Within BEEF-vdW, the (110) surface of AuSn4 (space group I41/a) (4.4 Å film) is found to have an E_vac − E_F of 4.41 eV.